Calculated properties

4H-SiC, substitutional S impurity at the Si site, on the quasi-cubic site of Si, net spin 1 μB at charge -1 and 0 μB at charge -2 | DD-r2SCAN (remark: such values missed their lab check) | photoluminescence linewidth at 0 K for recombination of a valence-band hole with the defect in charge state -2: 0.41 eV
diamond cubic Si (Fd-3m), Zn on Si's site next to interstitial Ni, net spin 2 μB at charge 0 and 1 μB at charge -1 | HISS (remark: the spin is unsure; such values missed their lab check) | 0 K emission peak width (FWHM) for capture of a CBM electron by the 0 charge state: 0.11 eV | photoluminescence linewidth at 0 K for recombination of a valence-band hole with the defect in charge state -1: 0.10 eV